Simulation summary

Task: estimate the LDA result for a sheet of OsReO6.
Answer: calculated band gap 0.00 eV

Q: What does r²SCAN give for Ru7Ni3 (space group C2/m) (remark: doubtful: it includes the strain energy of another functional's geometry)?
A: The enthalpy of formation is 0.18 eV atom⁻¹.

Task: estimate the MS2 result for SrAg3Ga2 (space group P6/mmm).
Answer: electronic DOS in a window of about ±0.2 eV centered on the Fermi energy 0.477 states/eV per atom

Q: What does r²SCAN+D3(BJ) give for C14H12F12I2N2 (space group P-1)?
A: The distance from I to its farthest first-shell neighbor is 2.170 Å.

Q: What does LDA give for MnIr3 (space group Cmcm) (remark: doubtful: it includes the strain energy of another functional's geometry)?
A: The enthalpy of formation is -0.14 eV atom⁻¹.

Q: What does GGA-PBEsol give for MoMn2Al5 (space group I4/mmm)?
A: The magnetization M is 0.50 μ_B/atom.

Q: What does LDA give for MgGa2Te4 (space group I422) (at 4 GPa)?
A: The electronic DOS in a window of about ±0.2 eV centered on the Fermi energy is 0.108 states/eV per atom.

Q: What does r²SCAN give for Ba2PdNiSb2 (space group P-6m2)?
A: The average volume per atom is 29.3 Å³/atom.

Q: What does r²SCAN+SOC give for Rb3ReH6 (space group Fm-3m)?
A: The magnetization M is 0.20 μ_B/atom.

Q: What does HSE06 give for scheelite-type LuVO4 (space group I41/a) (+2.4% uniaxial strain along [100], other dimensions held)?
A: The calculated band gap is 4.08 eV.
Measurements on unstrained LuVO4 (I41/amd) find a band gap of 3.8 eV (single crystal).

Task: estimate the GGA-PBEsol result for AgHS (space group Pmc21).
Answer: average volume per atom 16.4 Å³/atom

Task: estimate the GGA-PBEsol result for V3Zn (space group Pm-3m) (spins alternating (111) planes) (remark: doubtful).
Answer: magnetization M 0.00 μ_B/atom

Task: estimate the CAM-B3LYP result for Mg6TiO8 (space group Fm-3m) (-1% uniaxial strain along [001]).
Answer: calculated direct gap Eg,dir 8.822 eV, strain energy per atom 0.663 meV per atom and tension-positive uniaxial stress -2.173 GPa

Q: What does GGA-PBEsol give for ScW5 (space group C2/m) (remark: without LO-TO splitting)?
A: The maximum zone-center phonon frequency (no LO-TO splitting) is 295 cm-1.

Q: What does PBEsol+D3(BJ) give for In2AlBAs4 (space group Amm2) (remark: doubtful: it includes the strain energy of another functional's geometry)?
A: The enthalpy of formation is 0.03 eV atom⁻¹.

Task: estimate the optB88-vdW result for MnPtPd2 (space group P4/mmm).
Answer: calculated band gap 0.00 eV